Computed values

| Crystal | Space group | System | Method | Result |
|---|---|---|---|---|
| tetragonal ReMoO6 | P4/mmm | keeping the CrMoO6 lattice | PBE | average nearest-neighbour interatomic distance 1.847 Å; mean distance between the rhenium site and the 6 closest atoms 1.846 Å |
| trigonal Sn4S7Se | P3m1 | under biaxial strain of +2.4% in the (0001) plane, other dimensions fixed | PBE+D3(BJ) | average nearest-neighbour interatomic distance 2.624 Å; min. Se–1NN distance 2.711 Å; maximum first-shell bond length around selenium 2.711 Å |
| ZnGeN2 | P-6m2 | on the lattice of ZnSiN2 | r²SCAN+D3(BJ) | average nearest-neighbour interatomic distance 1.802 Å; mean distance between the germanium site and the 3 closest atoms 1.802 Å |
| rhombohedral GaVGe2 | R3m | keeping the InVGe2 lattice | PBEsol | average nearest-neighbour interatomic distance 2.585 Å; mean distance between the gallium site and the 13 closest atoms 3.140 Å |